Simulation summary

AlBiS2(001) (P2/c), thickness t = 11.8 Å | DFT (r2SCAN) | surface energy: 0.34 J/m²
Ca3VN3(001) (Cmcm), thickness t = 7.5 Å | DFT (r2SCAN) | surface energy: 0.99 J/m²
hexagonal lithium cadmium borate, Ga_Cd, 1 of 6 replaced | DFT (r2SCAN) | substitution energy: 0.68 eV
InGaSSe (Pmn21), V_Ga^{0}, vs. pure elements, 32 atoms/cell | SOGGA11 (remark: doubtful: it includes the strain energy of another functional's geometry) | formation energy: 3.18 eV
Ca3Ag2Zn(100) (Cmmm), thickness t = 7.7 Å | hybrid DFT (HSE06) | density of states within about 0.2 eV of the Fermi level: 0.757 states/eV per atom
V6MoAl (Pm-3), Sn_Al, 1 of 4 replaced | rev-vdW-DF2 | density of states within about 0.4 eV of the Fermi level: 1.071 states/eV per atom
terbium dodecaboride (TbB12) (Fm-3m) | hybrid DFT (HSE06) (remark: doubtful: the run may have ended in a false, metastable or unconverged electronic or spin state) | net magnetic moment: 0.48 μB per atom
MgPt3 (Cmmm) | DFT (LDA) | bulk modulus: 231 GPa
SrAg2Te2 (I4/mmm) | PET-OMAD-S (machine-learned potential) | bulk modulus: 50 GPa
RbCuCl3 (I4/mmm), (100) surface, 13.6 Å film | DFT (PBEsol) | electron affinity: 6.02 eV
In2AlAs3 (P-3m1), neutral O interstitial, 24-atom cell | mBEEF | density of states within about 0.4 eV of the Fermi level: 0.348 states/eV per atom
Ta3WS6Se2 (Imm2), Se_S^{0} (next to 2 Ta and 1 W), 24 atoms per supercell | r²SCAN+rVV10+SOC | density of states within about 0.4 eV of the Fermi level: 0.458 states/eV per atom
La4InTe3(100) (I4/mmm), thickness t = 16.0 Å | DFT (r2SCAN) | surface energy: 0.52 J/m²
Nb2Ti3C5 (C2/m) | DFT (PBEsol) | bulk modulus: 289 GPa
Ti8C4NO3 (R-3m) | r²SCAN+rVV10 | density of states within about 0.4 eV of the Fermi level: 0.370 states/eV per atom
PtAu3 (I4/mmm) | DFT (r2SCAN) | lattice constant a: 4.170 Å | lattice constant c: 15.56 Å | density: 19.30 g/cm³ | mean distance to the nearest neighbour: 2.845 Å | shortest distance between two atoms: 2.844 Å
AuTlBr4 (C2/m), freestanding sheet, N = 4 layers | rVV10 | electron affinity: 6.15 eV
Hf5NbFe4(110) (P4/mmm), thickness t = 8.8 Å | TM (remark: doubtful: it includes the strain energy of another functional's geometry) | surface energy: 2.65 J/m²
ScPtNiGa (P63mc), (10-10) surface, 3.6 Å film | DFT (r2SCAN) | mean distance to the nearest neighbour: 2.420 Å | distance between the film's outermost nuclei: 2.106 Å | shortest distance between two atoms: 2.374 Å
Y5Ru4Ni (P4/mmm), (110) surface, 7.1 Å film | hybrid DFT (HSE06) | density of states within about 0.2 eV of the Fermi level: 0.695 states/eV per atom
epsilon-Ag3Sn (Pmmn) | DFT (PBEsol) | formation energy: -0.05 eV per atom [expt.: formation enthalpy -16.8 kJ/mol, or -0.0435 eV/atom (298 K)]
Nb2S (C2/m) | DFT (PBEsol) | volume: 17.1 Å³ per atom
Fe3Pd5 (P4/mmm) | DFT (PBEsol) (remark: without LO-TO splitting) | highest zone-center phonon frequency: 264 cm⁻¹
A-type yttrium sesquioxide (P-3m1) | hybrid DFT (HSE06) | theoretical smallest direct gap: 6.080 eV [expt.: Y2O3 (cubic, Ia-3): band gap 5.6 eV]
Sr3NbTi2O9 (Cmmm) | optB88-vdW | density of states within about 0.4 eV of the Fermi level: 0.191 states/eV per atom
Ag3BiO4 (P-43n) | WC | density of states within about 0.4 eV of the Fermi level: 0.461 states/eV per atom
Pd2SnSe3 (P-3), V_Se^{0}, vs. pure elements, 36 atoms/cell | mBEEF (remark: doubtful: it includes the strain energy of another functional's geometry) | formation energy: 1.02 eV
Ti4Fe5Ga (P4/mmm), (110) surface, 8.2 Å film | r²SCAN+rVV10 (remark: doubtful) | net magnetic moment: 0.54 μB per atom
Nb5Se4 (I4/m), Au_Nb (12-fold site), 1 of 15 replaced | DFT (LDA) (remark: doubtful: it includes the strain energy of another functional's geometry) | substitution energy: 0.79 eV
InGaAlSb3 (Amm2), Ge_Al, 1 of 4 replaced | DFT (PBEsol) | density of states within about 0.4 eV of the Fermi level: 0.348 states/eV per atom
Ce2N2Se(11-20) (P-3m1), thickness t = 3.9 Å | DFT (PBEsol) | surface energy: 1.00 J/m²
CsAuC2(110) (P4/mmm), thickness t = 6.7 Å | DFT (r2SCAN) | ionization potential: 4.50 eV